According to DFT (PBE), CuAu-I ordered InGaAs2 [P-4m2] (-1.5% biaxial strain in the (001) plane) has a strain normal to the (001) plane of 1.439 %.